Simulation summary

[r2SCAN+rVV10] polar orthorhombic (Pca21) Hf0.5Zr0.5O2 with Y on 12.5% of the cation sites, Ce on 6.25% of the cation sites and compensating vacancies on 3.12% of the O sites, stress-free, one quasi-random Hf13Zr13Y4Ce2O62 cell, single domain, axis 1 the long one and 3 along the polarization as counted from fluorite (remark: the polar phase is strongly distorted; a more distorted form of the stress-free polar phase is lower): C33 (clamped-ion) = 430 GPa